1. Cu4PdMg5 (P4/mmm): r2SCAN lattice parameter a 3.128 Å, cell parameter along the c axis 15.66 Å, ρ 5.226 g/cm³, average nearest-neighbor distance 2.707 Å, separation of the closest pair of atoms 2.701 Å
2. FeSb2O6 (P42/mnm), neutral O vacancy (site 1 of 2), 36-atom cell: r2SCAN+rVV10 DOS near E_F (about ±0.4 eV) 0.180 states/eV per atom, spin polarisation in the vicinity of the Fermi level -68.09 %, net spin magnetic moment per cell 17.21 μ_B, largest on-site spin moment 3.787 μ_B
3. perovskite HfSrS3 (Pnma), (100) surface, film thickness 7.0 Å: HSE06 surface energy per unit area 0.57 J/m2
4. CuPdLa2 (Amm2), (010) surface, film thickness 7.9 Å: vdW-DF2 workfunction 3.37 eV
5. ordered InP0.5Sb0.5 (I-42d), (110) surface, film thickness 6.6 Å: HISS calculated electronic band gap 1.02 eV
6. ScMnAsO (P4/nmm): PBEsol+DMFT largest local d moment surviving at long times in the paramagnet 3.118 μ_B, maximum short-time (τ = 0) d-shell moment 3.385 μ_B
7. Zn6CuIr (Pmm2): HSE06 DOS near E_F (about ±0.4 eV) 0.240 states/eV per atom
8. AgGaAl5 (P4/mmm), Cd substituting for Ga, 1 in 4: rMS-RPBEl DOS near E_F (about ±0.4 eV) 0.404 states/eV per atom
9. Zn3Hg2Se3Te2 (Cm), Zn-site In (site 1 of 3), substituted fraction x = 1/9: r2SCAN energy of substitution 1.01 eV
10. chalcopyrite AgInSe2 (I-42d), Cr substituting for In, 1 in 8: PET-OMat-S+D3(BJ) (machine-learned potential) energy of substitution 1.05 eV
11. SnCdO3 (R3c): HISS+SOC electron band mass 0.24 mₑ
12. VH4O2Cl2 (C2/m): DD-r2SCANH (remark: not the ground state) largest on-site spin moment 2.695 μ_B